Computed values

compound & symmetry & case & theory & remark & result \\
\hline
Ti$_{2}$NbN$_{3}$ & I4/mmm & - & r²SCAN+rVV10 & - & density of states within about 0.2 eV of the Fermi level 0.409 states/eV per atom \\
AuCu3-type YSn$_{3}$ & - & - & PW91 & doubtful & density of states within about 0.2 eV of the Fermi level 0.482 states/eV per atom \\
beta-CoAl (110) surface & - & 22.2 Å thick layer & DFT-PBE & - & density of states within about 0.2 eV of the Fermi level 0.490 states/eV per atom \\
YScAs$_{2}$ (110) surface & P4/mmm & 11.2 Å thick layer & DFT-PBEsol & - & density of states within about 0.2 eV of the Fermi level 0.092 states/eV per atom \\
WMo$_{2}$ & P-3m1 & - & DFT-PBEsol & - & density of states within about 0.2 eV of the Fermi level 0.555 states/eV per atom; mean Fermi velocity 7.614 10⁵ m/s \\
FeB-type TiSi (001) surface & - & 5.0 Å thick layer & DFT-r2SCAN & - & density of states within about 0.2 eV of the Fermi level 1.088 states/eV per atom \\
CuO (101) surface & P4$_{2}$/mmc & 7.7 Å thick layer & DFT-PBE & - & density of states within about 0.2 eV of the Fermi level 0.717 states/eV per atom \\
ordered Hf$_{0.5}$Zr$_{0.5}$N (001) surface & I4$_{1}$/amd & 9.1 Å thick layer & DFT-PBEsol & - & density of states within about 0.2 eV of the Fermi level 0.404 states/eV per atom \\
tetragonal FeTe & - & 2D sheet, thickness 1 layer & rev-vdW-DF2 & doubtful & density of states within about 0.2 eV of the Fermi level 0.544 states/eV per atom; spin polarisation near the Fermi level -7.29 % \\
FeTi$_{2}$S$_{2}$Se$_{2}$ (001) surface & C2/m & 5.2 Å thick layer & DFT-PBE & doubtful & density of states within about 0.2 eV of the Fermi level 0.662 states/eV per atom \\
MoP & P-6m2 & (11-20) surface, 8.1 Å film & DFT-PBE & - & density of states within about 0.2 eV of the Fermi level 0.952 states/eV per atom \\
β-BaZn2As2 & I4/mmm & - & DFT-PBEsol & doubtful & density of states within about 0.2 eV of the Fermi level 0.055 states/eV per atom \\
Ti$_{2}$Ag (001) surface & I4/mmm & 11.8 Å thick layer & DFT (LDA) & - & density of states within about 0.2 eV of the Fermi level 1.595 states/eV per atom \\
KHg$_{2}$ (110) surface & Imma & 4.3 Å thick layer & DFT-r2SCAN & doubtful & density of states within about 0.2 eV of the Fermi level 0.607 states/eV per atom \\
beta-Sn (110) surface & - & 4.1 Å thick layer & DFT (LDA) & doubtful & density of states within about 0.2 eV of the Fermi level 0.550 states/eV per atom \\
CaBi$_{2}$ (001) surface & Cmcm & 4.5 Å thick layer & DFT-PBEsol & - & density of states within about 0.2 eV of the Fermi level 0.837 states/eV per atom \\